| crystal | space group | case | method | remark | result |
|---|---|---|---|---|---|
| zinc-blende ZnS | F-43m | interstitial H, charge -1, C2v symmetry, local vibrational mode: the highest of 3 | RPBE at r2SCAN's lattice | - | harmonic vibrational frequency (64-site supercell, single k-point) 1204 cm-1 |
| lone rhodium adatom on otherwise adsorbate-free β-Mo₂N(001) | - | - | transition-state theory on RPBE with rev-vdW-DF2's prefactor | the same calculation in r2SCAN+rVV10 missed its lab check on barriers | hopping rate per path in the second easiest direction at 25 °C 1.4e-07 s⁻¹; hopping rate per path in the second easiest direction at 100 °C 0.00088 s⁻¹; hopping rate per path in the second easiest direction at 250 °C 19 s⁻¹; hopping rate per path in the second easiest direction at 400 °C 4700 s⁻¹ |
| alpha-Al₂O₃ | - | complex formed by nitrogen incorporated on the oxygen sublattice and yttrium incorporated on the aluminum sublattice, charge 0, spin 1/2, about C1 symmetry, nucleus: Al with 5 O at 1.83 to 1.99 Å and 1 N at 1.92 Å, 1.92 Å from the atom with the most spin | r2SCAN on HSE06 geometries | - | Voronoi atomic spin population ρ -0.001 electrons |
| Ti2AlN | P63/mmc | Sb migration by the vacancy mechanism, on Al's site, paired with a vacancy of Al | DFT-r2SCAN | - | Bader charge of Sb in the lowest-energy configuration -1.54 e; local magnetic moment on Sb in the most stable configuration 0 μB; relaxation volume Ω_rel of the lowest-energy state 2.6 Å³; closest Sb-Ti contact in the lowest-energy structure 2.78 Å; closest Sb-Al contact in the lowest-energy structure 3.01 Å |
| K_i in amorphous Ta₃₆Si₁₄N₅₀ | - | atom relaxed after insertion at the largest voids, unweighted mean over sites | RPBE on r2SCAN geometries | the same calculation in r2SCAN missed its lab check; a learned potential made the glass; the glass settled further at some sites; an estimate, as the glass settled further at some sites; single hops understate the barrier to diffusion | dissolution energy at the saddle point of the lowest-barrier hop, relative to bulk K 3.81 eV |
| amorphous InGaO_x (In/Ga = 1/5) | - | O atom (bonded to 2 In and 1 Ga; 2.88 Å from the defect) at an O vacancy holding one H (charge -1; as H on metal; the missing O was bonded to 3 Ga; nearest metals Ga at 1.8 Å, Ga at 1.8 Å, Ga at 2.0 Å, Ga at 3.3 Å and Ga at 3.6 Å) | DFT-r2SCAN | such values missed their lab check; a learned potential made the glass; metals trap two of the electrons, and in HSE06 such forms are almost never as stable as charge +1 | ¹⁷O quadrupolar coupling constant C_Q 4.29 MHz; asymmetry parameter η of the electric field gradient tensor 0.49 |
| antipolar o-HfO₂ (Pbca) with 6.25% Sc cation substitution compensated by 1.56% vacancies on the O sublattice | - | Hf₃₀Sc₂O₆₃ SQS supercell, one configuration, matched to the polar phase's (001) plane at -1% biaxial strain, own lowest-energy orientation | DFT-PBEsol | not checked against measurements | minimum pseudocubic lattice parameter 4.967 Å; intermediate pseudo-cubic cell parameter 5.081 Å; longest pseudocubic axis 5.169 Å |
| beta-Ga₂O₃ | - | complex formed by sulfur incorporated on the oxygen sublattice and a gallium monovacancy, Ga site: 4-fold O coordination, mean distance 1.84 Å, O site: 3-fold Ga coordination, mean distance 1.91 Å, net moment 1 μB (q = -2) and 0 μB (q = -3) | DFT-r2SCAN | one charge is never the lowest (negative U); such values missed their lab check | E_rel (q = -2, from the q = -3 geometry) 0.89 eV; S (q = -2, from the q = -3 geometry) 24; 1D effective phonon energy ħΩ, charge -2, -2/-3 CCD 30 meV; E_rel (q = -3, from the q = -2 geometry) 0.93 eV; S (q = -3, from the q = -2 geometry) 25; 1D effective phonon energy ħΩ, charge -3, -2/-3 CCD 30 meV |